DFT results

Formula	Symmetry	Method	Net magnetic moment [μB/atom]
Cs2(NH2)I	No. 52	HSE06	0.00